First-principles data

orthorhombic Ti₆V₆CrCu₂ in Fmmm; hybrid DFT (HSE06); theoretical bandgap 0.00 eV
orthorhombic Nb₂Sn₃(001) surface in Cmce, film 14.2 angstroms in thickness; hybrid DFT (HSE06); theoretical bandgap 0.00 eV
monoclinic Pt₄Ni₅(110) surface in C2/m, film 6.7 angstroms in thickness; hybrid DFT (HSE06); theoretical bandgap 0.00 eV
Heusler Ni₂MnSn(110) surface, film 8.4 angstroms in thickness; DFT (r2SCAN); theoretical bandgap 0.00 eV
cubic Mg₄Se₃S in P4̄3m; DFT (r2SCAN); theoretical bandgap 3.41 eV
TiGa2, (001) film, about 12 Å thick; hybrid DFT (HSE06); theoretical bandgap 0.00 eV
Sc₆Au₅Ag, (010) film, thickness ≈ 7 Å, indexed as {110} in the underlying cubic cell; hybrid DFT (HSE06); theoretical bandgap 0.00 eV
Mn4NiPd5Cu2 in I4/mmm; DFT (PBEsol); theoretical bandgap 0.00 eV
tetragonal W₃MoCr₂(101) surface in P4/mmm, film 11.6 angstroms in thickness; DFT (r2SCAN); theoretical bandgap 0.00 eV
monoclinic calcium metaniobate in C2/m; DFT (r2SCAN) (remark: doubtful: the cells may differ in a second way, such as a distortion that only some of them made, so their differences needn't come from the stated change); theoretical bandgap 4.16 eV
hexagonal Sr₆AlSb₂(101̄0) surface in P6̄2m, film 14.9 angstroms in thickness; DFT (r2SCAN); theoretical bandgap 0.00 eV
tetragonal GdCuGa₃(100) surface in I4mm, film 6.1 angstroms in thickness; hybrid DFT (HSE06); theoretical bandgap 0.00 eV